First-principles data

[LC-ωPBE] a C dangling bond (backed by three Si) near the interface of SiO2 on the polar faces of 4H-SiC, 0.8 Å into the 4H-SiC from interface 2, the C face, (000-1), of 4H-SiC against SiO2, total charge 0, reaction: C• + NH3 → C-NH2 + H (remark: one path at one site in one model; not checked against measurements): forward barrier = 3.62 eV, reverse barrier = 1.39 eV, reaction energy (final less initial state) = 2.23 eV
[HSE06 hybrid DFT] near-interfacial N-centered dangling bond (back-bond atoms: 2 Si) in a nitrided-SiO2-on-Si(110) structure, 0.3 Å into the amorphous SiO2 from interface 2, total charge +1, reaction: N-H → bare N + H in a nearby bond (remark: one path at one site in one model; a carrier stays in the bands, so the reacting atoms have another charge; not checked against measurements): forward barrier = 3.22 eV, reverse barrier = 1.01 eV, reaction energy (final less initial state) = 2.21 eV